the gas-phase ligand exchange Ti(CH3CH(CH3)O)4 + Si2H6 → TiH(CH3CH(CH3)O)3 + CH3CH(CH3)OSiH2SiH3
functional: ωB97M-V//ωB97X-D3(BJ)
Eckart transmission coefficient for the highest-energy transition state at 100 °C: 1
Eckart transmission coefficient for the highest-energy transition state at 200 °C: 1
Eckart transmission coefficient for the highest-energy transition state at 300 °C: 1
Eckart transmission coefficient for the highest-energy transition state at 400 °C: 1

gas-phase protolysis TiCpCl3 + HCOOH → Ti(HCOO)Cl3 + CpH
functional: ωB97M-V//ωB97X-D3(BJ)
Eckart transmission coefficient for the highest-energy transition state at 100 °C: 5.5
Eckart transmission coefficient for the highest-energy transition state at 200 °C: 2.6
Eckart transmission coefficient for the highest-energy transition state at 300 °C: 1.9
Eckart transmission coefficient for the highest-energy transition state at 400 °C: 1.6

gas-phase oxidative addition Ir(C$_2$H$_4$)(acac) + CH$_3$CH$_2$I ⟶ Ir(C$_2$H$_4$)(C$_2$H$_5$)I(acac), acac: acetylacetonate
functional: ωB97M-V//ωB97X-D3(BJ)
Eckart transmission coefficient for the highest-energy transition state at 100 °C: 1
Eckart transmission coefficient for the highest-energy transition state at 200 °C: 1
Eckart transmission coefficient for the highest-energy transition state at 300 °C: 1
Eckart transmission coefficient for the highest-energy transition state at 400 °C: 1

the gas-phase ligand exchange Ni(acac)2 + SiH3N(CH3)2 → Ni(N(CH3)2)(acac) + SiH3OC(CH3)(CHC(CH3)(O)), acac: acetylacetonate
functional: ωB97M-V//ωB97X-D3(BJ)
Eckart transmission coefficient for the highest-energy transition state at 100 °C: 1
Eckart transmission coefficient for the highest-energy transition state at 200 °C: 1
Eckart transmission coefficient for the highest-energy transition state at 300 °C: 1
Eckart transmission coefficient for the highest-energy transition state at 400 °C: 1